Simulation summary

DFT (r2SCAN) gives Ca3Ni7B2 (space group R-3m) a formation energy of -0.32 eV per atom.
r2SCAN+U fit to orders, Monte Carlo predicts that TiVF6 (space group R-3) (transition: Curie) has a Curie temperature T_C by total-energy mapping of 76 K.
r2SCAN+U predicts that U(PO4)Cl (space group Cmcm) has a volume per atom of 15.6 A^3/atom.
an optimally tuned hybrid (PBE-based) predicts that NaTl2O2F3 (space group R-3m) has a tuned percentage of short-range HF exchange of 19.9 % and a spread Ω of the Wannier function used in the optimal tuning of 1.04 Å².
r2SCAN+rVV10 gives Y(CN2)I (space group P21/m) a volume per atom of 19.1 A^3/atom.
r2SCAN+rVV10 predicts that BaIn2SiS6 (space group P1) has a volume per atom of 24.9 A^3/atom.
hybrid DFT (HSE06) predicts that VO (space group P63/mmc) has a magnetic moment per atom of 0.00 μB/atom.
DFT (r2SCAN) predicts that MnTaN2 (space group Cmcm) has a ρ of 10.56 g/cc, a cohesive energy of 6.10 eV per atom and a DOS at E_F of 0.131 per eV per atom.
DFT (r2SCAN) predicts that ScCrS3 (space group R-3) has a magnetic moment per atom of 0.60 μB/atom.
DFT (r2SCAN) predicts that BaSbO3 (space group C2/c) has a magnetic moment per atom of 0.00 μB/atom.
DFT (r2SCAN) predicts that CsAuHg (space group P4/nmm) has a formation energy of -0.30 eV per atom.
GW (G0W0 from r2SCAN) predicts that KYSe2 (space group R-3m) has a calculated band gap of 3.56 eV.
DFT (r2SCAN) gives MnBeSi (space group P4/nmm) a volume per atom of 11.2 A^3/atom.
hybrid DFT (HSE06) predicts that NaTaSe2 (space group P63/mmc) has a calculated smallest direct gap of 1.66 eV.
r2SCAN+U predicts that Bi2CoMnO6 (space group P21/c) has a maximum local magnetic moment of 2.76 Bohr magnetons, a magnetization of 0.59 T and an energetic preference for ferromagnetism over the lowest-lying alternative ordering of 17 meV per magnetic atom.
r2SCAN+rVV10 predicts that Pd2SeS3 (space group Cc) has a formation energy of -0.31 eV per atom.
DFT (r2SCAN) predicts that GdPt8Sn (space group Amm2) has a magnetic moment per atom of 0.70 μB/atom.
HSEsol predicts that SrThTe2 (space group P63/mmc) has a ρ of 7.37 g/cc and an energy relative to the most stable decomposition products of 99 meV/atom.
r2SCAN+U predicts that Mg7Fe3O10 (space group C2/m) has a calculated band gap of 0.00 eV.
DFT (r2SCAN) predicts that TaNiBi (space group Pmma) has a volume per atom of 21.0 A^3/atom.
DFT-PBE gives LiMgFeH7 (space group Pmn21) (compare: mixture) a PBE-optimized volume of 6.99 A^3/atom and a formation energy ΔE_f at the Perdew–Burke–Ernzerhof level of -0.209 eV per atom.
DD-RSH-CAM with spin-orbit coupling predicts that LuBi2O4I (space group P4/mmm) has a calculated band gap of 2.32 eV.
r2SCAN+rVV10 gives LiPdCl3 (space group R3c) a magnetic moment per atom of 0.00 μB/atom.
DFT (LDA) predicts that Ir3Pt2B3 (space group R3m) has a formation energy of -0.17 eV per atom.